DFT results

Crystal & Space group & System & Functional & Remark & Result \\
\hline
Pb4SSe3 & C2/m, no. 12 & - & DFT (LDA) & without LO-TO splitting & highest Γ-point phonon frequency 185 cm⁻¹ \\
La2C2N4O & C2/c, no. 15 & Br on the O site (Br_O), sublattice concentration 1/6 & MS0 & - & cell spin magnetic moment 1 μB; maximum spin magnetic moment on a single atom 0.134 μB \\
Ga8In2P5Sb5 & Cm, no. 8 & - & r2SCAN+SOC & - & computed HOMO-LUMO energy gap ΔE_HL 0.000 eV \\
ReB2-type ruthenium diboride(11-20) surface & - & 8.7 Å thick layer & DFT-PBEsol & - & surface energy 2.94 J/m^2 \\
titanite-type CaGe2O5 & C2/c & Ta substituting for Ge (6-fold site), 1 in 8 & DFT-HSE06 & doubtful: it includes the strain energy of another functional's geometry & substitution energy -2.27 eV \\
Zr2Hf6Ti & Amm2, no. 38 & - & AM05 & - & formation energy per atom 0.05 eV per atom \\
antifluorite magnesium silicide & - & Pd on the Mg site (Pd_Mg), sublattice concentration 1/32 & DFT-r2SCAN & - & substitution energy 0.60 eV \\
Cu2SiTe3(010) surface & Cc, no. 9 & 6.2 Å thick layer & DFT-PBEsol & - & work function Φ 5.08 eV \\
ZnSc4MgO8 & R3m, no. 160 & In on the Zn site (In_Zn), sublattice concentration 1/4 & DFT-PBEsol & - & substitution energy 1.54 eV \\
antifluorite magnesium germanide(110) surface & Fm-3m, no. 225 & 6.7 Å thick layer & rSCAN & doubtful: it includes the strain energy of another functional's geometry & surface energy 0.92 J/m^2 \\
Mo4WSe10 & Cm, no. 8 & isolated sheet, 1-layer-thick film & HSE06+D3(BJ) & - & electron affinity 3.76 eV \\
InGaSe3 & C2/m & sheet, 2 layers & r2SCAN+D3(BJ) & - & CBM effective mass 0.20 mₑ \\
Sr3InO & Pm-3m & Ga substituting for In, 1 in 8 & DFT-r2SCAN & - & density of states within about 0.4 eV of the Fermi energy 0.629 states/eV per atom \\
Ni4Pd3IrSi8 & Cm, no. 8 & neutral Pd vacancy (V_Pd) (next to 2 Ni, 2 Pd and 6 Si), periodic cell with 32 atoms & HISS & - & density of states within about 0.4 eV of the Fermi energy 0.204 states/eV per atom \\
Al3CoRhIr & P4mm, no. 99 & Ag on the Ir site (Ag_Ir), sublattice concentration 1/4 & BLYP & doubtful: it includes the strain energy of another functional's geometry & substitution energy 2.38 eV \\
Co2PtSi2 & P4/mbm & - & DFT-PBEsol & - & V/N 11.6 Å³/atom \\